Computed values

LaCu2P2 (I4/mmm), (100) surface, 11.6 Å film; GGA-PBEsol; work function 4.05 eV
GaZnAgS3(010) surface (Cm), 3.8 Å thin film; DFT-LDA; ionization energy 5.97 eV
Ni2PdIrSi2 (P4mm), germanium on the silicon site (next to 1 Ir, 4 Ni and 4 Pd), substituted fraction x = 1/8; HSE; density of states within about 0.4 eV of the Fermi level 0.269 states/eV per atom
VCoO4 (C2/m), hafnium on the vanadium site, substituted fraction x = 1/6; GGA-PBEsol; substitution energy -1.01 eV
PtW (Amm2), palladium on the platinum site (next to 4 Pt and 8 W), substituted fraction x = 1/18; r²SCAN+rVV10; density of states within about 0.4 eV of the Fermi level 0.550 states/eV per atom
PoHgSe2 (C2/m), two-dimensional crystal, 2 ML; r²SCAN+D3(BJ) (remark: doubtful); electron effective mass 0.40 electron masses
GaPtGe (F-43m), neutral antisite germanium on the platinum sublattice, supercell size: 24 atoms; r²SCAN+D3(BJ)-ATM+SOC; density of states within about 0.4 eV of the Fermi level 0.288 states/eV per atom
ordered Ga0.75Al0.25P (I212121), neutral missing phosphorus atom (next to 4 Ga), 32-atom cell, μi = μi(pure element); MS1 (remark: doubtful: it includes the strain energy of another functional's geometry); formation energy 3.77 eV
PbAu2Y2(100) surface (P42/mnm), 7.9 Å thin film; r²SCAN; work function 3.58 eV
Al2Mn2V3 (R-3m), neutral antisite manganese on the aluminum sublattice, 28-atom cell, μi = μi(pure element); r²SCAN+rVV10 (remark: doubtful: the cells may be in different spin or electronic states, so their differences needn't come from the stated change); formation energy 0.62 eV
SrRh2SiAs (I4mm); GGA-PBEsol; volume 17.9 Å³ per atom
elemental gallium(110) surface (Cmcm), 15.7 Å thin film; GGA-PBEsol; surface energy 0.59 J/m²; vs expt.: Ga (Cmce): mean surface energy 0.767 J/m² (283 to 293 K)
SnGeSeTe (R3m); PET-MAD-S 1.6 (machine-learned potential) (remark: doubtful: it relaxed to a cell whose proportions differ from the given one's by over 8%); shear modulus (Hill average) 18.22 GPa; Young's modulus (Hill average) 44.63 GPa; Poisson's ratio (Hill average) 0.225; longitudinal speed of sound in a polycrystal 2.975 km/s; transverse speed of sound in a polycrystal 1.772 km/s; elastic Debye temperature 191.2 K
NiCo2HfSi5 (P3m1), neutral missing silicon atom (site 4 of 5), 36-atom cell, μi = μi(pure element); r²SCAN; formation energy 2.72 eV
Gd2Cl3 (C2/m), neutral Gd interstitial, 30-atom cell, Cl-rich; MACE-MPA-0 (machine-learned potential); formation energy 6.10 eV
manganese thiochromite (P-1), neutral missing sulfur atom (4-fold site), supercell size: 28 atoms; GGA-PBEsol; net spin moment of the cell 0.000 μB; largest spin moment on one atom 3.708 μB
Pb2Sn2S3Se (R-3m), (10-10) surface, 6.0 Å film; r²SCAN; surface energy 0.31 J/m²
NiNb2Si2 (C2/m); r²SCAN+rVV10; volume 14.1 Å³ per atom
Mo2NbHf3N6 (R3), neutral missing nitrogen atom (site 1 of 2), supercell size: 48 atoms; r²SCAN; density of states within about 0.4 eV of the Fermi level 0.301 states/eV per atom
Zn2Cu2Au2Pd(001) surface (C2/m), 6.3 Å thin film; r²SCAN; mean distance to the nearest neighbour 2.625 Å; distance between the film's outermost nuclei 5.194 Å; shortest distance between two atoms 2.621 Å
FeBa3O4 (R-3c), gallium on the iron site, substituted fraction x = 1/4; r²SCAN+rVV10; largest spin moment on one atom 3.218 μB
CsC2N5(001) surface (C2/c), 15.0 Å thin film; r²SCAN+SOC (remark: doubtful: it includes the strain energy of another functional's geometry); surface energy 0.08 J/m²
InAuLu(10-10) surface (P-62m), 20.0 Å thin film; HSE; calculated band gap 0.00 eV
In2AgCa3(110) surface (P4/mmm), 13.1 Å thin film; GGA-PBEsol (remark: doubtful); density of states within about 0.2 eV of the Fermi level 0.563 states/eV per atom
RhIrHf2As2 (P-4m2); r²SCAN; density 11.95 g/cm³; mean distance to the nearest neighbour 2.620 Å; mean distance from Rh to its 8 nearest neighbours 2.619 Å; mean distance from Ir to its 8 nearest neighbours 2.631 Å
Al3CuPt4Sr2 (P-4m2), nickel on the copper site, substituted fraction x = 1/4; HSE; substitution energy 0.46 eV
LaYNi2Ge4 (Amm2), (110) surface, 4.4 Å film; r²SCAN; density of states within about 0.2 eV of the Fermi level 0.566 states/eV per atom
Ti5Te4(101) surface (I4/m), 6.9 Å thin film; r²SCAN; work function 3.71 eV
SrLaAuSTe2 (Cmcm), (010) surface, 7.2 Å film; HISS+SOC (remark: doubtful: it includes the strain energy of another functional's geometry); surface energy 0.48 J/m²
SnNiCaGe2 (Fmm2); r²SCAN; density of states within about 0.4 eV of the Fermi level 0.352 states/eV per atom
SrRh2Sn2 (I4/mmm); PET-OMat-S (machine-learned potential); bulk modulus 71 GPa
SnCe3La3Mg (P-4m2); DFT-LDA; largest spin moment on one atom 0.618 μB